DFT results

At the HSE06 hybrid DFT level, KTbCr2O8 (space group P212121) (remark: 4f levels left out) shows a calculated smallest valence-to-conduction band separation at the same k-point of 4.13 eV.
At the r2SCAN meta-GGA level, RbAmO3 (space group Pm-3m) shows a calculated smallest valence-to-conduction band separation at the same k-point of 1.17 eV and a calculated band gap with SOC of 0.81 eV.